r²SCAN+rVV10 predicts that Sn3La8Sb3 in C2 has an average QTAIM atomic volume of La of 26.0 Å³, an average QTAIM atomic volume of Sn of 42.5 Å³ and an average QTAIM atomic volume of Sb of 42.1 Å³.

hybrid DFT (HSE06) gives TcCsF8 in P4/nmm a computed energy gap of 2.6 eV.

hybrid DFT (HSE06) gives SnGaSr2P in P2_1/m a computed minimum direct band gap of 0.79 eV, a computed band-gap energy (incl. SOC) of 0.18 eV and a computed smallest direct gap including spin–orbit coupling (SOC) of 0.79 eV.

r²SCAN+U predicts that Mn2MgPbF8 in Cmmm has an energy separation to the next valence band of the same spin of 0.25 eV.

hybrid DFT (HSE06) predicts that CaAgCs2Cl6 in P4/mmm has a magnitude of the largest Ag magnetic moment within atomic spheres of 0.39 μB and a magnitude of the largest Cl magnetic moment within atomic spheres of 0.17 μB.

DFT (r2SCAN) predicts that Rh2Ca4Ba in Ima2 has an electric field gradient Vzz at Ba of 4.97 ×10²¹ V/m², a Ba quadrupolar asymmetry parameter ηQ of 0.18, a Ba quadrupolar coupling constant CQ (absolute value) of 28.4 MHz and a highest Ba NQR frequency of 14.3 MHz.

DFT (r2SCAN) predicts that AlIn2Mg in P4mm has a N(EF) of 0.40 per eV per atom.

r²SCAN+rVV10 gives MgKSbTe3 in P2_1/m a mean Bader charge on potassium atoms of 0.81 e, a mean Bader charge on magnesium atoms of 1.59 e, a mean Bader charge on antimony atoms of 0.68 e and a mean Bader charge on tellurium atoms of -1.03 e.